Simulation summary

monoclinic CSi₂N₄ (space group P2₁/m), +2% [010] uniaxial strain, lateral dimensions fixed / MACE-MPA-0 (machine-learned potential) (remark: without LO-TO splitting) / top zone-centre optical mode 939 cm⁻¹